Computed values

| Formula | Case | Functional | Remark | Result |
|---|---|---|---|---|
| alpha-GaN | defect pair of a native nitrogen interstitial and a manganese-for-gallium substitution (N(i)–Mn(Ga)), charge 0, spin 5/2, about C1 symmetry, nucleus: Ga with 4 N at 1.91 to 1.98 Å, 3.36 Å from the atom with the most spin | HSE06 | a state with opposed spins is lower; not HSE06's ground state | ⁶⁹Ga quadrupole coupling constant 40.0 MHz; EFG asymmetry parameter η 0.25; spin density integrated over the atom's Voronoi cell 0.032 electrons; net s-electron spin within the atom's projector augmented-wave sphere 0.009 electrons; net p-electron spin within the atom's projector augmented-wave sphere 0.027 electrons; d-orbital spin population in the atom's PAW sphere 0.008 electrons |
| beta-Ga2O3 | defect pair of a lithium-for-gallium substitution and an aluminum-for-gallium substitution (LiGa–AlGa), charge -1, spin 1/2, on the Ga site with 4 O at a mean 1.84 Å and the Ga site with 6 O at a mean 2.00 Å, about C1 symmetry, nucleus: Ga with 4 O at 1.83 to 1.86 Å, 4.27 Å from the atom with the most spin | HSE06 | - | ⁶⁹Ga quadrupole coupling constant 15.5 MHz; EFG asymmetry parameter η 0.71; spin density integrated over the atom's Voronoi cell -0.001 electrons |